Simulation summary

AlCu2 (space group P-3m1) / DFT-r2SCAN / distance between the nearest copper and aluminum atoms: 2.48 Å / nearest-neighbour spacing d(Cu–Cu): 2.53 Å
MnO4Rh (space group I41md) / r2SCAN+U / distance between the nearest manganese and oxygen atoms: 1.89 Å / distance between the nearest rhodium and oxygen atoms: 1.93 Å
Sc2Sb (space group P4/nmm) / DFT-r2SCAN / distance between the nearest scandium and antimony atoms: 2.94 Å / nearest-neighbour spacing d(Sc–Sc): 2.98 Å
Ir2RhTi4 (space group R-3m) / DFT-r2SCAN / distance between the nearest titanium and iridium atoms: 2.57 Å / distance between the nearest titanium and rhodium atoms: 2.69 Å